short-circuited capacitor of tetragonal P42/nmc ZrO$_{2}$(100) with Ta-terminated TaN(111) electrodes, 8 cation monolayers, lattice of the polar phase, pc indices, fourfold axis in the plane, pointing along the polar phase's long axis, NaCl-structure TaN pseudomorphically strained to the film, abrupt interfaces, one domain / PBEsol on r2SCAN+rVV10 geometries (remark: not checked against measurements; an electrode reconstructed; an electrode reconstructed in the reference capacitor) / change in the capacitor's total energy on going from the polar film to this phase: 5 meV per formula unit